Mn₅NaS₈ [P1]; r2SCAN; calculated VBM–CBM gap 0.2 eV